Calculated properties

crystal & symmetry & functional & remark & enthalpy of formation [eV atom⁻¹] \\
\hline
FeCoNi2 & Pm & DFT (r2SCAN) & - & -0.1 \\
Hf$_{6}$GaP$_{2}$ & P$\bar{6}$2m & r²SCAN+SOC & doubtful: it includes the strain energy of another functional's geometry & -0.8 \\